Calculations on a Ru-for-Co substitution (Ru_Co) in La5Co2Sn (No. 69) (1-in-8 replacement) with r²SCAN yield a DOS within ~0.4 eV of EF of 0.910 states/eV per atom.

Calculations on a Sb-for-Ti substitution (Sb_Ti) in cubic Laves phase TiCr2 (12.5% Sb-doped) with r²SCAN yield a DOS within ~0.4 eV of EF of 0.601 states/eV per atom.